DFT results

## Cs3VBr6 (R-3c, no. 167)
r²SCAN+U+rVV10 results
field gradient Vzz (Cs): -5.48 ×10²¹ V/m²
field gradient's asymmetry (Cs): 0.46
quadrupole coupling size (Cs): 0.455 MHz
highest NQR line (Cs): 0.095 MHz
field gradient Vzz (V): 7.11 ×10²¹ V/m²
field gradient's asymmetry (V): 0.00